the transition state for diffusion of N into the Al-terminated Al3Ti(110) surface, the most weakly bound atom of an adsorbed layer of 5.7 N atoms/nm² (4 per cell), with the others left on the surface, between its most stable site up to 2.15 Å deep and that 2.15 to 5 Å deep by rev-vdW-DF2 -> lower transverse-mode frequency of nitrogen in the rigid-lattice approximation 445 1/cm, N local vibrational mode (LVM) frequency, higher of two normal to the migration path, host frozen 663 1/cm